Simulation summary

With HSE, we obtain for substitutional arsenic on the cadmium site in ordered Mg0.75Cd0.25Te (P-43m, no. 215) (atomically ordered alloy) (remark: a charge may not be stable; a further charge may be stable) a q_max (stable charge states) of 1 e.
With HISS, we obtain for indium interstitial close to the amorphous HfO2/amorphous In3GaZn2O8 interface (5.3 Å into the amorphous HfO2 from interface 1, bonded to 6 O at charge +3, bonded to 1 Hf + 4 O at charge +1) (remark: one site in one model; includes a wider rearrangement of the stack; the defect moves or rebonds away from this site; not converged with the cell's size; its depth differs with its charge; the same calculation in HSE06 missed its lab check) an effective correlation energy U for defect charge q = +2 of -0.62 eV.
With r2SCAN+rVV10, we obtain for one H2 molecule in amorphous phase of SnO2 (guest stationary in the most stable position of one cell, its centre 1.55 Å from the nearest atom of the empty glass, nearest guest–host pair H–O at 2.14 Å) (remark: a learned potential made the glass; bonds of the glass change; for the intact gas, which may also react with the glass) a highest harmonic frequency of the guest (host atoms fixed) of 4050 cm⁻¹, a 2nd largest harmonic wavenumber of the guest species with the host immobilized of 900 cm⁻¹, a 3rd highest harmonic vibrational wavenumber of the guest in the rigid glass of 730 cm⁻¹, a 4th highest harmonic frequency of the guest (host atoms fixed) of 540 cm⁻¹, a 5th highest harmonic frequency of the guest (host atoms fixed) of 390 cm⁻¹ and a 6th highest harmonic frequency of the guest (host atoms fixed) of 300 cm⁻¹.
With RPBE-D3//r2SCAN+rVV10, we obtain for Ta(NtBu)(NEt2)3 adsorbed on Si0.5Ge0.5(100)-(2×1), with one Cl on each dimer atom (non-dissociative adsorption, θ = 0.41 nm⁻²) (remark: not checked against measurements; the gap nearly closes, so it's sensitive to the cell and method; one random arrangement of the alloy) a ΔE_ads (negative means binding) of -0.66 eV.
With LAK on r2SCAN geometries, we obtain for an In atom (bonded to 6 O; 3.41 Å from the defect) at an O vacancy (charge 0; the missing O was bonded to 3 In and 1 Zn; nearest metals In at 2.0 Å, In at 2.1 Å, In at 2.5 Å, Zn at 2.8 Å and In at 3.0 Å) in amorphous indium zinc oxide with an atomic In:Zn ratio of 2:1 (remark: such values missed their lab check, which had only other elements; a learned potential made the glass; it may ionize in a larger cell) a ¹¹⁵In NQCC (C_Q) of -159 MHz.
With r2SCAN with HSE06 band edges, we obtain for Ga on Hf's site in HfZrO4 (P-1) (an ordered alloy) (remark: a further charge may be stable; this method missed its lab check) a q_max (stable charge states) of 1 e and a lowest stable net charge of -1 e.
With r²SCAN, we obtain for a defect pair of substitutional magnesium on the hafnium site and substitutional lanthanum on the hafnium site in o-HfO2 (Pca21, no. 29) (minimum-energy configuration at every charge state) (remark: not checked against measurements) a defect relaxation volume in charge state -1 at E_F = E_VBM of 11.8 Å3, a ΔV_rel (q = -1, E_F = E_C) of 10.1 Å3, a sensitivity of the defect formation energy to biaxial tensile strain in the (001) plane, charge state -1, electron chemical potential at the VBM of -162 meV/% and a rate of change of formation energy with axial tensile strain, stress applied along [100] only, charge -1, electron chemical potential at the valence band maximum of -47 meV/%.
With r2SCAN ΔSCF on HSE06 geometries, we obtain for a Ga atom (bonded to 4 O at 1.83 to 1.90 Å; 3.0 Å from the defect's centre; 3.5 Å into the amorphous InGaZn4O7 from the interface) at an O vacancy (charge +2; 1.0 Å into the amorphous InGaZn4O7 from the interface) in a stack of bilayer of a-Al2O3 on top of a-InGaZn4O7 (remark: atoms' shifts narrowly missed their lab check; one small model of the interface; includes a wider rearrangement of the stack) a Ga 2p binding energy shift relative to the average inside the defect-free amorphous InGaZn4O7 of 0.29 eV.
With r2SCAN ΔSCF on r2SCAN+rVV10 geometries, we obtain for a C atom (in C10H24N3O3W; bonded to N and 3 C; one of 2 alike) of the adsorbed product of the step O-W(NtBu)2(NMe2)* + O3 → O-W(NtBu)2(NMeCH2-OOOH)* (earlier: W(NtBu)2(NMe2)2 binds at O-H and loses NMe2 as HNMe2) on SiO2(101) (α-cristobalite, single SiOH: 4.9 nm⁻²) (surface coverage 0.61 nm⁻²) (remark: not checked against measurements; the product may have lower forms) a core-level C 1s binding-energy shift (relative to C bonded to N and 3 C in gaseous W(NtBu)2(NMe2)2) of 0.36 eV, an initial-state part of the C 1s shift (relative to C bonded to N and 3 C in gaseous W(NtBu)2(NMe2)2) of 0.86 eV and a final-state (screening) part of the C 1s shift (relative to C bonded to N and 3 C in gaseous W(NtBu)2(NMe2)2) of -0.50 eV.
Calculations on an O atom (bonded to 1 In and 2 Ga; 3.85 Å from the defect) at interstitial H (charge +1; as a hydroxyl; nearest metals Zn at 2.4 Å, In at 2.7 Å, In at 2.7 Å, In at 2.8 Å and Zn at 2.9 Å) in amorphous indium gallium zinc oxide with an atomic ratio of In:Ga:Zn = 2:1:2 with r²SCAN (remark: such values missed their lab check; a learned potential made the glass; the sign means little, as η is near 1) yield an oxygen-17 quadrupolar coupling C_Q of 4.23 MHz and an electric field gradient asymmetry parameter of 0.94.
With HSE06-D3(BJ)//r2SCAN+rVV10, we obtain for the ligand transfer F* + BCl3 → Cl* + BFCl2, which hands Cl to a top Al atom (originally bonded to 6 F) on (01-12) surface of α-AlF3 at its hexacoordinate site (periodic surface cell, 1.92 nm² in area) (remark: r2SCAN+rVV10 missed its lab check on barriers; a lower path may exist) an activation energy from the adsorbed state of 0.81 eV, an apparent activation barrier relative to the separated reactants of -0.16 eV and a reverse activation energy from an intermediate of 0.68 eV.
With HSE, we obtain for Y on La's site next to Zr on La's site in hexagonal La2O3 (P-3m1) (in its lowest form at each charge) (remark: its two charges lie on unlike sites or axes; not checked against measurements) a defect level E(+1/-1) − E_v, hydrostatic strain with ΔV/V₀ = -1.5% of 4.777 eV, a defect level E(+1/-1) − E_v, hydrostatic strain with ΔV/V₀ = +1.5% of 4.740 eV, a (+1/-1) charge transition level above the VBM at -2% biaxial strain in the (001) plane of 4.797 eV, a (+1/-1) charge transition level above the VBM at +2% biaxial strain in the (001) plane of 4.624 eV, a Fermi level above E_V at which the stable charge state changes between +1 and -1, for the lowest-energy defect orientation at -1% strain under uniaxial stress along [100] of 4.718 eV and a Fermi level above E_V at which the stable charge state changes between +1 and -1, for the lowest-energy defect orientation at +1% strain under uniaxial stress along [100] of 4.708 eV.
Calculations on a surface Y atom (bonded to 5 O, and to Cl of the adsorbate; 1.2 Å below the adsorbate-free surface's top heavy atom) beside reacted MoO2Cl2 (split into ClMoO2 (on O and Y) and Cl (on Y)) on hydroxylated bixbyite Y2O3(111), with 3.1 bridging OH per nm² (coverage 0.52 per nm²) with r2SCAN ΔSCF on r2SCAN+rVV10 geometries (remark: its lab check passed, but had no case like this; other products may be lower; less sure for a transition metal in a compound) yield a XPS chemical shift of Y 3d5/2 from the substrate component of 0.15 eV, an initial-state contribution to the substrate-referenced yttrium 3d5/2 binding-energy shift of 0.14 eV and a screening component of the substrate-referenced yttrium 3d5/2 binding-energy shift of 0.01 eV.
With RPBE, we obtain for vacancy-mediated diffusion of substitutional Mn paired with a vacancy on the Ru sublattice along the Σ3 (112)[1-10] symmetric tilt boundary of CsCl-type RuAl (remark: not checked against measurements) a migration energy along [1-10] of 2.18 eV.
With PBE0-D3(BJ) on r2SCAN+rVV10 geometries, we obtain for the reaction Si-O + HF → Si-F + H-O of one molecule with one Si-O bond in amorphous phase of Na2Si2O5 (attack on Si with 4 O ligands, at one bond of length 1.57 Å selected for a low TS, leaving O attached to 1 Si and 3 Na at 94°, 99° and 127° relative to the bond) (remark: a learned potential made the glass; the attacked bond doesn't fully break) a theoretical Γ-point band gap of the product supercell of 6.01 eV.
With LAK on r2SCAN geometries, we obtain for an O atom (bonded to 4 Zn; 3.45 Å from the defect) at interstitial H (charge -1; as H on metal; nearest metals Zn at 1.7 Å, Zn at 1.8 Å, In at 2.9 Å, Zn at 3.0 Å and Zn at 3.2 Å) in amorphous indium zinc oxide with an atomic In:Zn ratio of 1:2 (remark: such values missed their lab check; a learned potential made the glass; usually not the lowest form at this charge) an oxygen-17 quadrupolar coupling C_Q of 1.56 MHz.
With binary-encounter-Bethe (BEB) theory on Hartree-Fock orbitals with an ωB97M-V threshold, we obtain for gaseous MoH2Cl3 (name: trichlorodihydridomolybdenum) (remark: not checked against measurements) an electron-impact total ionization cross section (TICS) at 10 eV of 0.0573 Å².
Calculations on Ag (Fm-3m) (in shear on (110) along [001], other stresses relaxed) with r²SCAN (remark: past the first instability in r2SCAN) yield a true shear stress τ at γ = 17.5% of 6.32 GPa, a true shear stress τ at γ = 21% of 6.87 GPa, a true shear stress τ at γ = 23% of 6.93 GPa, a true shear stress τ at γ = 24.5% of 6.91 GPa, a true shear stress τ at γ = 26.2% of 6.75 GPa and a true shear stress τ at γ = 28% of 6.46 GPa.
With HSE06 ΔSCF on r2SCAN+rVV10 geometries, we obtain for a Cl atom (in Cl3Si; bonded to Si) of the adsorbed product of the step SiCl3* → SiCl2* + Cl* (earlier: Si2Cl6 dissociates at its bond to SiCl3; SiCl3 = trichlorosilyl) on clean monoclinic ZrO2(-111) surface (surface coverage 0.75 nm⁻²) (remark: not checked against measurements; the product may have lower forms) a chemical shift ΔE_b of the chlorine 2p3/2 binding energy relative to chlorine bonded to silicon in Si2Cl6 vapour of -2.65 eV.
Calculations on a surface Co atom (bonded to 9 Co, and to Cl of the adsorbate; level with the adsorbate-free surface's top heavy atom; one of 8 alike) beside reacted InCl3 (split into In (on Co) and 3 × Cl (on Co)) on clean Co(0001) surface (surface coverage 1.19 nm⁻²) with r2SCAN+rVV10 (remark: other products may be lower) yield a minimum bond distance r_min(Co–Co) of 2.41 angstrom, an upper end of the Co–Co bond-length range of 2.52 angstrom and an interatomic distance of the Co-Cl bond (substrate to adsorbate) of 2.35 angstrom.
With r2SCAN+rVV10//rev-vdW-DF2, we obtain for the step AlH(CH3)* → AlH* + CH3* on the (001) surface of η2-CuAl (b < c < a) with Al/Cu termination (remark: this method puts whole depositions too far uphill) a ΔE of reaction with adsorbates at infinite separation of 0.11 eV.
Calculations on iodine loss from adsorbed SiICH3 (SiICH3* → SiCH3* + I*) on the Si/Ti-terminated C54-TiSi2(131) slab with bulk axes a < b < c with RPBE//rev-vdW-DF2 (remark: not checked against measurements) yield a ΔE of reaction with adsorbates at infinite separation of -1.00 eV.
Calculations on a freestanding 1.24-nm-thick (100)-oriented thin film of CoSi2 (Fm-3m, no. 225) (ordered array of 7.1 oxygen adatoms per nm² on the upper face of 9 atomic layers ending in silicon on both sides) with PBEsol on rescaled r2SCAN geometries yield a highest atom-resolved magnetic moment of 0.19 μ_B, a minimum atomic magnetic moment m_min (negative when opposite to the largest moment) of 0.00 μ_B and a sum of local magnetic moments per 15-atom cell of 0.33 μ_B.
Calculations on the band of the Al-O stretch of OH bonded to two Al (mixed with the bend of OH bonded to two Al; 2 modes per cell) at the reacting site after the step Ru(dmbd)(CO)3 → Ru(dmbd)(CO)2* + CO (dmbd = 2,3-dimethylbutadiene) on (0001)-oriented α-Al2O3 with a hydroxylated surface (15.3 bridging OH sites/nm²) (computational cell 1.4 nm² in area) with GGA-PBEsol (remark: such values missed their lab check in r2SCAN+rVV10; the product may have lower forms; less sure, as it couples to atoms that were held) yield an intensity-weighted average harmonic wavenumber of 638 cm⁻¹.